{"compound": "NaCd2GaS4 (sodium cadmium gallium sulfide)", "space_group": "I-42m", "method": "r2SCAN", "closest Ga–S contact distance [Å]": 2.28, "closest Cd–S contact distance [Å]": 2.55, "closest Na–S contact distance [Å]": 2.72}
{"compound": "HfTi3C2As2", "space_group": "P3m1", "method": "r2SCAN", "closest Ti–C contact distance [Å]": 2.20, "closest Hf–C contact distance [Å]": 2.27, "closest Ti–As contact distance [Å]": 2.60}
{"compound": "SrRhIrB2 (strontium rhodium iridium boride)", "space_group": "I-4m2", "method": "r2SCAN", "closest Ir–B contact distance [Å]": 2.11, "closest Rh–B contact distance [Å]": 2.11, "closest Sr–Rh contact distance [Å]": 3.29}
{"compound": "Y3Pd2Si4 (yttrium palladium silicide)", "space_group": "C2/m", "method": "r2SCAN", "dNN(Si–Si) [Å]": 2.35, "closest Pd–Si contact distance [Å]": 2.36, "closest Y–Si contact distance [Å]": 3.08, "closest Y–Pd contact distance [Å]": 3.10}